Computed values

We ran r2SCAN+U on Ge2MoO6 [C2/c, monoclinic] and found that its OH adsorption free energy is -0.04 eV, its overpotential for water oxidation to O₂ is 1.92 V, its ΔG(OH* → O*) is 0.24 eV and its unsigned offset of the step free energy ΔG(OH → O) from 1.6 eV is 1.36 eV.

When VO [Pmmn] is calculated with r2SCAN+U, the OH adsorption free energy is -0.76 eV, the overpotential for water oxidation to O₂ is 1.83 V, the ΔG(OH* → O*) is 0.06 eV and the unsigned offset of the step free energy ΔG(OH → O) from 1.6 eV is 1.54 eV.

We ran r2SCAN+U on YMoO3 [Pnma, orthorhombic] and found that its OH adsorption free energy is -1.10 eV, its overpotential for water oxidation to O₂ is 1.69 V, its ΔG(OH* → O*) is 0.26 eV and its unsigned offset of the step free energy ΔG(OH → O) from 1.6 eV is 1.34 eV.

We ran r2SCAN+U on GaV3O8 [Cm, monoclinic] and found that its OH adsorption free energy is 0.06 eV, its overpotential for water oxidation to O₂ is 1.47 V, its ΔG(OH* → O*) is 0.74 eV and its unsigned offset of the step free energy ΔG(OH → O) from 1.6 eV is 0.86 eV.

When calcite-type FeBO3 [R-3c, rhombohedral] is calculated with r²SCAN, the OH adsorption free energy is 1.55 eV, the overpotential for water oxidation to O₂ is 0.53 V, the ΔG(OH* → O*) is 1.76 eV and the unsigned offset of the step free energy ΔG(OH → O) from 1.6 eV is 0.16 eV.

When CaFe3Ti4O12 [Im-3, cubic] is calculated with r2SCAN+U, the OH adsorption free energy is -0.04 eV, the overpotential for water oxidation to O₂ is 0.76 V, the ΔG(OH* → O*) is 1.30 eV and the unsigned offset of the step free energy ΔG(OH → O) from 1.6 eV is 0.30 eV.

We ran r2SCAN+U on ferropseudobrookite (FeTi2O5) and found that its OH adsorption free energy is 0.11 eV, its overpotential for water oxidation to O₂ is 0.78 V, its ΔG(OH* → O*) is 1.38 eV and its unsigned offset of the step free energy ΔG(OH → O) from 1.6 eV is 0.22 eV.

When LiMo2O4 [Imma, orthorhombic] is calculated with r2SCAN+U, the OH adsorption free energy is -1.36 eV, the overpotential for water oxidation to O₂ is 1.90 V, the ΔG(OH* → O*) is 0.29 eV and the unsigned offset of the step free energy ΔG(OH → O) from 1.6 eV is 1.31 eV.

We ran r²SCAN on ZnAu2SiO4 [Pc] and found that its OH adsorption free energy is 1.36 eV.

We ran r2SCAN+U on InWO4 [Cmmm, orthorhombic] and found that its OH adsorption free energy is -0.55 eV, its overpotential for water oxidation to O₂ is 2.02 V, its ΔG(OH* → O*) is 0.24 eV and its unsigned offset of the step free energy ΔG(OH → O) from 1.6 eV is 1.36 eV.

We ran r2SCAN+U on schafarzikite (FeSb2O4) and found that its OH adsorption free energy is 0.46 eV, its overpotential for water oxidation to O₂ is 1.25 V, its ΔG(OH* → O*) is 0.89 eV and its unsigned offset of the step free energy ΔG(OH → O) from 1.6 eV is 0.71 eV.

We ran r2SCAN+U on NiSn(BO3)2 [R-3, rhombohedral] and found that its OH adsorption free energy is 2.07 eV, its overpotential for water oxidation to O₂ is 0.92 V, its ΔG(OH* → O*) is 2.15 eV and its unsigned offset of the step free energy ΔG(OH → O) from 1.6 eV is 0.55 eV.

We ran r2SCAN+U on GdNi(SO4)(OH)3 [Pnma, orthorhombic] and found that its OH adsorption free energy is 1.93 eV, its overpotential for water oxidation to O₂ is 1.04 V, its ΔG(OH* → O*) is 2.27 eV and its unsigned offset of the step free energy ΔG(OH → O) from 1.6 eV is 0.67 eV.

When Ba2VO4 [P21/c, monoclinic] is calculated with r2SCAN+U, the OH adsorption free energy is -1.36 eV, the ΔG(OH* → O*) is -0.52 eV and the unsigned offset of the step free energy ΔG(OH → O) from 1.6 eV is 2.12 eV.

We ran r2SCAN+U on ScMo2O6 [P21] and found that its OH adsorption free energy is 0.03 eV, its overpotential for water oxidation to O₂ is 1.32 V, its ΔG(OH* → O*) is 0.59 eV and its unsigned offset of the step free energy ΔG(OH → O) from 1.6 eV is 1.01 eV.

We ran r²SCAN on Sr3Ir2O9 [R-3c, rhombohedral] and found that its OH adsorption free energy is 1.72 eV, its overpotential for water oxidation to O₂ is 1.15 V, its ΔG(OH* → O*) is 0.74 eV and its unsigned offset of the step free energy ΔG(OH → O) from 1.6 eV is 0.86 eV.